DFT results

bare Cu(111) surface, ordered monolayer of the alkyne C14H26 (R-C≡CH → RCC* + ½ H2, R = dodecyl) / optB88-vdW on rev-vdW-DF2 geometries (remark: not checked against measurements; a small difference, which magnifies errors) / differential reaction energy per molecule from 3.64 to 4.55 molecules/nm² (negative = favorable): -2.0 eV / differential reaction energy per molecule from 4.55 to 5.21 molecules/nm² (negative = favorable): -1.7 eV